Mo2 N1 (R3̄m)
functional: r²SCAN
electrons per atom (filled shells, Mo 4d): 4.8
band centre from the Fermi level (filled shells, Mo 4d): -3.05 eV
electrons per atom (filled shells, N 2p): 4.0
band centre from the Fermi level (filled shells, N 2p): -6.36 eV

Bi1 Ga1 In1 (I4mm)
functional: r²SCAN+rVV10
electrons per atom (filled shells, In 5s): 1.4
band centre from the Fermi level (filled shells, In 5s): -4.43 eV
electrons per atom (filled shells, In 5p): 1.6
band centre from the Fermi level (filled shells, In 5p): -3.99 eV
electrons per atom (filled shells, Ga 4s): 1.5
band centre from the Fermi level (filled shells, Ga 4s): -5.09 eV

Ga₃Cm(BO₃)₄ (R32)
functional: r²SCAN
electrons per atom (filled shells, Ga 4s): 0.5
band centre from the valence band top (filled shells, Ga 4s): -6.88 eV
electrons per atom (filled shells, Ga 4p): 0.8
band centre from the valence band top (filled shells, Ga 4p): -4.73 eV
electrons per atom (filled shells, Cm 6d): 1.1
band centre from the valence band top (filled shells, Cm 6d): -3.39 eV

CsCl-type CeHg (Pm3̄m)
functional: r²SCAN
electrons per atom (filled shells, Ce 5d): 2.4
band centre from the Fermi level (filled shells, Ce 5d): -1.87 eV
electrons per atom (filled shells, Ce 4f): 1.3
band centre from the Fermi level (filled shells, Ce 4f): -0.20 eV
electrons per atom (filled shells, Hg 5d): 9.8
band centre from the Fermi level (filled shells, Hg 5d): -7.69 eV

Ag2 As1 Au1 S4 (I4̄)
functional: r²SCAN
electrons per atom (filled shells, As 4p): 2.7
electrons per atom (filled shells, S 3p): 4.7
band centre from the valence band top (filled shells, S 3p): -3.61 eV

Ti3V3Pt2 (Pmm2)
functional: r²SCAN
electrons per atom (filled shells, Ti 3d): 3.0
band centre from the Fermi level (filled shells, Ti 3d): -1.66 eV
electrons per atom (filled shells, V 3d): 3.9
band centre from the Fermi level (filled shells, V 3d): -1.54 eV
electrons per atom (filled shells, Pt 5d): 8.8
band centre from the Fermi level (filled shells, Pt 5d): -4.48 eV

Hf2VRu5B2 (P4/mbm)
functional: r²SCAN
electrons per atom (filled shells, Hf 5d): 2.9
band centre from the Fermi level (filled shells, Hf 5d): -2.76 eV
electrons per atom (filled shells, V 3d): 3.7
band centre from the Fermi level (filled shells, V 3d): -2.32 eV
electrons per atom (filled shells, Ru 4d): 7.3
band centre from the Fermi level (filled shells, Ru 4d): -2.76 eV

C12H12F5NO4Ti (P-1)
functional: r²SCAN+rVV10
electrons per atom (filled shells, N 2p): 3.4
band centre from the valence band top (filled shells, N 2p): -4.73 eV
electrons per atom (filled shells, H 1s): 0.7
band centre from the valence band top (filled shells, H 1s): -5.31 eV
electrons per atom (filled shells, Ti 3d): 2.1
band centre from the valence band top (filled shells, Ti 3d): -3.36 eV

Ni2 Rh1 Te4 (P1̄)
functional: r²SCAN
electrons per atom (filled shells, Te 5p): 4.2
band centre from the Fermi level (filled shells, Te 5p): -3.87 eV

Ba1 Ge1 Li1 Na1 S4 (I4̄)
functional: r²SCAN
electrons per atom (filled shells, Ba 5p): 6.0
band centre from the valence band top (filled shells, Ba 5p): -11.88 eV
electrons per atom (filled shells, Ge 4s): 1.2
band centre from the valence band top (filled shells, Ge 4s): -9.45 eV
electrons per atom (filled shells, Ge 4p): 2.2
electrons per atom (filled shells, S 3p): 5.0

Au4 Sc3 Y1 (R3̄m)
functional: r²SCAN
electrons per atom (filled shells, Y 4d): 2.3
band centre from the Fermi level (filled shells, Y 4d): -2.59 eV
electrons per atom (filled shells, Sc 3d): 1.8
band centre from the Fermi level (filled shells, Sc 3d): -2.43 eV
electrons per atom (filled shells, Au 5d): 9.6
band centre from the Fermi level (filled shells, Au 5d): -5.18 eV

Rh2 Si2 Y1 (P4/nmm)
functional: r²SCAN
electrons per atom (filled shells, Y 4d): 2.0
band centre from the Fermi level (filled shells, Y 4d): -2.79 eV
electrons per atom (filled shells, Rh 4d): 8.4
band centre from the Fermi level (filled shells, Rh 4d): -3.29 eV
electrons per atom (filled shells, Si 3p): 2.8
band centre from the Fermi level (filled shells, Si 3p): -3.83 eV